Calculated properties

crystal  space group  system  theory  remark  result
monoclinic Cd2 Mg1 O4 Zn1  Cm  N_O (site 6 of 8), doped with 12.5% nitrogen  r2SCANh  doubtful: the cell isn't fully relaxed  theoretical gap between filled and empty levels 0.000 eV; net spin moment of the cell 1 μB; largest spin moment on one atom 0.753 μB
monoclinic Ga2 In4 P3 Sb3  C2  neutral P_In (site 2 of 2), periodic cell with 24 atoms  hybrid DFT (HSE06)  -  theoretical gap between filled and empty levels 0.000 eV
rhombohedral Ag1 Ca2 O6 Ru1  R3  K_Ca (site 1 of 2), 1 in every 14 substituted  MS-B86bl  -  theoretical gap between filled and empty levels 0.000 eV
tetragonal As1 In3 P1 Sb1  P-4m2  -  MS-B86bl  -  theoretical gap between filled and empty levels 0.000 eV
Rb2LaNb2O7Cl  P4/mmm  N substituting for O (6-fold site), 14.3% N  B3LYP  doubtful: the cell's symmetry or starting geometry may have kept it from a lower structure  theoretical gap between filled and empty levels 0.000 eV
CaSn2O5  Cmcm  neutral O vacancy (4-fold site), 48-atom cell  DD-r2SCANH  -  theoretical gap between filled and empty levels 2.353 eV
monoclinic As4 Hf1 Ni2 Pd2 Ti1 Zr1  Pm  C_As (8-fold site), 1 in every 16 substituted  hybrid DFT (HSE06)  -  theoretical gap between filled and empty levels 0.000 eV
scheelite LuVO4  -  Ta_Lu, 1 in every 4 substituted  hybrid DFT (HSE06)  -  theoretical gap between filled and empty levels 1.078 eV; net spin moment of the cell 2 μB; largest spin moment on one atom 0.955 μB
HgZnSe2  P3m1  Ga substituting for Zn (site 4 of 4), 1 in 12  hybrid DFT (HSE06)  -  theoretical gap between filled and empty levels 0.000 eV
rhombohedral Al3 Cu1 Nb2  R-3m  Si_Al, 1 in every 12 substituted  DFT (r2SCAN)  -  theoretical gap between filled and empty levels 0.000 eV
beta-MoSi2  P6_222  In_Mo, 1 in every 9 substituted  hybrid DFT (HSE06)  -  theoretical gap between filled and empty levels 0.000 eV
rhombohedral Cl6 K3 Sc1  R-3  Ti_Sc, 1 in every 4 substituted  GW (G0W0@r2SCAN)  -  theoretical gap between filled and empty levels 3.305 eV